With optB88-vdW//r2SCAN+rVV10, we obtain for tetrakis(dimethylamido)hafnium adsorbed on a full inhibitor layer of (dimethylamino)trimethylsilane (bound by SiMe3(NMe2) + H* → SiC3H9* + C2H7N; 2.0 per nm²) on β-Si3N4(0001) surface with OH and NH densities of 6.0 and 6.0 nm⁻², respectively (1.50 nm² periodic slab model) (remark: not checked against measurements; the slab has a lower form) an energy change on adsorption of the intact molecule (negative if bound) of -0.71 eV.